Calculated properties

At the PBE+D3 level, K<sub>3</sub>Nb<sub>2</sub>AsSe<sub>11</sub> in Cc shows an enthalpy of formation of -0.71 eV/atom.

At the revPBE+D3 level, lorandite (TlAsS<sub>2</sub>) shows an enthalpy of formation of -0.29 eV/atom.